adsorbed SiH3OCH(CH3)2 on Si–Ti-terminated C54-TiSi2(131) (lattice constants ordered a < b < c) by r2SCAN+rVV10//rev-vdW-DF2 (remark: the same calculation in rev-vdW-DF2 missed its lab check; some starts fell apart, so it may be short-lived) → adsorption energy (negative if bound) -2.02 eV, formation energy (against CH4(g), H2O(g), SiH4(g) and H2(g)) -0.35 eV
adsorbed O3 on α-quartz SiO2(0001) carrying 9.7 F per square nanometre, coverage 0.70 per nm², intact by r2SCAN+rVV10 (remark: not checked against measurements) → adsorption energy (negative if bound) -0.24 eV